Calculated properties

When Ni6InTe2 [I4mm] is calculated with r²SCAN, the elastic stiffness C11 is 178 GPa, the elastic stiffness C12 is 81.6 GPa, the elastic stiffness C13 is 95.9 GPa, the elastic stiffness C33 is 170 GPa, the elastic stiffness C44 is 62.3 GPa and the elastic stiffness C66 is 59.6 GPa.

We ran r²SCAN on Ti6PdN [P-1] and found that its compression modulus is 138 GPa.

When Mg6Rh5Ga [Immm] is calculated with r²SCAN, the ħω_p (intraband, unscreened) is 4.36 eV, the smallest principal value of unscreened ħω_p is 3.94 eV, the energy of the lowest plasmon mode is 14.96 eV, the Q_LSP (−ε′/ε″) at 633 nm is 0.60, the solar energy absorption of an opaque layer is 35 % and the daylight transmission at 10 nm thickness is 28 %.

When NaZrS2 [R-3m] is calculated with r²SCAN, the real part of the dielectric function at 633 nm is 2.9 and the imaginary permittivity ε″ at 633 nm is 0.39.

We ran r²SCAN on V2CoRh [P4/mmm] and found that its slope of ln(magnetic moment) vs. ln(volume) is 3.29 and its bulk modulus is 220 GPa.

When MnFeCoGa [Pmmm] is calculated with r²SCAN, the average net Bader charge per Mn atom is 0.38 e, the average net Bader charge per Fe atom is 0.04 e, the average net Bader charge per Co atom is -0.24 e and the average net Bader charge per Ga atom is -0.19 e.

When Li3Sc2(PO4)3 [P21/c] is calculated with r2SCAN with spin–orbit coupling, the spin-orbit-induced spin splitting in the valence band is 0.00 meV, the coefficient α of the SOC-induced valence-band spin splitting is 0.00 eV Å, the conduction-electron spin splitting is 0.00 meV and the coefficient α of the linear-in-k spin splitting in the conduction band is 0.00 eV Å.

We ran r²SCAN on AgAuSe [Cmcm] and found that its electric field gradient V_zz at Ag is 8.93 ×10²¹ V/m², its (V_xx − V_yy)/V_zz at the Ag site is 0.98, its electric field gradient V_zz at Se is -14.2 ×10²¹ V/m² and its (V_xx − V_yy)/V_zz at the Se site is 0.25.

We ran r²SCAN on WCo3 [I4/mmm] and found that its compression modulus is 277 GPa.

When Zr6SnN [R-3] is calculated with r²SCAN, the elastic shear modulus is 56.7 GPa, the Young's modulus of elasticity is 147 GPa, the Poisson's ratio is 0.29, the volumetric mass density is 6.86 g cm⁻³, the bulk modulus is 118 GPa and the universal anisotropy index A^U is 0.24.

When Li2Zr(PO4)2 [P-3] is calculated with r²SCAN, the hole effective mass m_h* in the (001) plane is 7.6 m_0 and the hole mass parallel to the c-axis is 5.0 m_0.

We ran r2SCAN+rVV10 on ordered K0.5Na0.25Li0.25I [Imma] and found that its number of electrons in occupied 3p states per K atom is 6.0, its potassium 3p band centre (filled states only, valence band top at zero) is -12.45 eV, its number of electrons in occupied 5p states per I atom is 5.7 and its iodine 5p band centre (filled states only, valence band top at zero) is -0.86 eV.

When Ti3Ni7As4 [C2/m] is calculated with r²SCAN, the N(E_F) is 0.57 per eV per atom.

When Sc4Rh2PtAu [R-3m] is calculated with r²SCAN, the electric field gradient V_zz at Rh is -0.43 ×10²¹ V/m² and the (V_xx − V_yy)/V_zz at the Rh site is 0.00.

When VCo3Pt12 [P4/mmm] is calculated with r²SCAN, the ⟨V_Bader⟩(V) is 8.9 Å³, the ⟨V_Bader⟩(Co) is 9.8 Å³ and the ⟨V_Bader⟩(Pt) is 16.2 Å³.

When ScZr2Rh9 [P4/mmm] is calculated with r²SCAN, the ħω_p (intraband, unscreened) is 5.70 eV, the smallest principal value of unscreened ħω_p is 5.52 eV, the energy of the lowest plasmon mode is 9.92 eV, the Q_LSP (−ε′/ε″) at 633 nm is 0.65, the solar energy absorption of an opaque layer is 34 % and the daylight transmission at 10 nm thickness is 25 %.

We ran r²SCAN on Ru3Pt2 [C2/m] and found that its Drude plasma energy ħΩ_p is 6.52 eV, its root-mean-square Fermi velocity is 4.68 ×10⁵ m/s, its ρ·λ is 5.88 ×10⁻¹⁶ Ω m², its lowest free-carrier plasma energy is 6.15 eV, its maximum plasma frequency is 6.75 eV and its resistivity scaling figure of merit ρλ for the best axis is 5.62 ×10⁻¹⁶ Ω m².

When ordered W2.5Mo0.5Cr2 [P4/mmm] is calculated with r²SCAN, the DOS at E_F with SOC is 0.47 per eV per atom.

We ran r2SCAN+U on La3PuO6 [R-3] and found that its ⟨V_Bader⟩(La) is 20.2 Å³, its ⟨V_Bader⟩(Pu) is 18.9 Å³ and its ⟨V_Bader⟩(O) is 16.9 Å³.

When Nb2InB [P63/mmc] is calculated with r²SCAN, the interband imaginary permittivity ε″ at 0.5 eV is 40, the interband imaginary permittivity ε″ at 0.75 eV is 37, the interband imaginary permittivity ε″ at 1 eV is 32, the interband imaginary permittivity ε″ at 1.25 eV is 26, the interband imaginary permittivity ε″ at 1.5 eV is 21 and the interband imaginary permittivity ε″ at 2 eV is 17.

We ran r2SCAN+rVV10 on LaMg3Sb3 [R-3] and found that its modulus of the magnesium nuclear quadrupole coupling e²Qq/h is 1.37 MHz, its highest ν_NQR(Mg) is 0.393 MHz, its electric field gradient V_zz at Sb is -4.11 ×10²¹ V/m², its (V_xx − V_yy)/V_zz at the Sb site is 0.80, its modulus of the antimony nuclear quadrupole coupling e²Qq/h is 54.0 MHz and its highest ν_NQR(Sb) is 14.7 MHz.

We ran r²SCAN on Sc5CuAg4 [P4/mmm] and found that its interband imaginary permittivity ε″ at 0.5 eV is 75, its interband imaginary permittivity ε″ at 0.75 eV is 21, its interband imaginary permittivity ε″ at 1 eV is 8.6, its interband imaginary permittivity ε″ at 1.25 eV is 7.6, its interband imaginary permittivity ε″ at 1.5 eV is 7.2 and its interband imaginary permittivity ε″ at 2 eV is 6.1.

We ran r2SCAN shifted to the HSE06 gap on K2Cr2O7 [C2/c] and found that its direct absorption edge (α = 1 μm⁻¹) is 4.25 eV, its computed absorption edge offset above E_g is 0.02 eV, its direct absorption edge (α = 10 μm⁻¹) is 4.34 eV, its 589 nm absorption coefficient due to k-conserving transitions is 0.00 per μm and its ideal solar cell efficiency for a 0.5 μm thick absorber with direct absorption only is 0.0 %.

We ran r²SCAN on Mg4PdPt2Ag [R-3m] and found that its volume per atom is 16.1 Å³ per atom.

We ran r2SCAN+U on MgGa2VO6 [P1] and found that its electron effective mass is 4.50 m_0.

We ran r²SCAN on Ca3Mg3In2 [P-62m] and found that its net magnetic moment μ is 0.05 Bohr magnetons per atom.

When TiCo4Ga3 [I4/mmm] is calculated with r²SCAN, the real part of the dielectric function at 633 nm is 13 and the imaginary permittivity ε″ at 633 nm is 19.

When KLiTiSe3 [C2/c] is calculated with r2SCAN with spin–orbit coupling, the SOC-corrected r2SCAN band gap is 0.89 eV.

We ran r²SCAN on Mg3Ge2 [P43212] and found that its reflectivity for light of wavelength 450 nm is 65 %, its reflectivity for light of wavelength 550 nm is 64 %, its reflectivity for light of wavelength 633 nm is 63 % and its reflectivity for light of wavelength 650 nm is 63 %.

We ran r2SCAN+rVV10 on Sr2Rh2Br [P63/mmc] and found that its PDOS(E_F) of strontium 4d orbitals per eV per atom of Sr is 0.18, its PDOS(E_F) of rhodium 4d orbitals per eV per atom of Rh is 0.92 and its PDOS(E_F) of bromine 4p orbitals per eV per atom of Br is 0.018.

We ran r²SCAN on Ca2Ni3IrP4 [P-4m2] and found that its Drude plasma energy ħΩ_p is 2.94 eV, its root-mean-square Fermi velocity is 3.45 ×10⁵ m/s, its ρ·λ is 25.4 ×10⁻¹⁶ Ω m², its lowest free-carrier plasma energy is 2.88 eV, its maximum plasma frequency is 2.97 eV and its resistivity scaling figure of merit ρλ for the best axis is 24.3 ×10⁻¹⁶ Ω m².

We ran r²SCAN on LaNiRhGaP [P4/nmm] and found that its electric field gradient V_zz at La is 3.63 ×10²¹ V/m², its (V_xx − V_yy)/V_zz at the La site is 0.00, its modulus of the lanthanum nuclear quadrupole coupling e²Qq/h is 18.1 MHz, its highest ν_NQR(La) is 3.87 MHz, its electric field gradient V_zz at Ni is 0.44 ×10²¹ V/m² and its (V_xx − V_yy)/V_zz at the Ni site is 0.00.